{"compound": "gaseous TiCl(NH3)⁺", "system": "cation of: amminechlorotitanium", "method": "ωB97M-V//ωB97X-D3(BJ)", "ground-state spin multiplicity": 3}
{"compound": "gaseous MoCl3(OiPr)", "system": "name: trichloro(isopropoxo)molybdenum", "method": "ωB97M-V//ωB97X-D3(BJ)", "ground-state spin multiplicity": 3}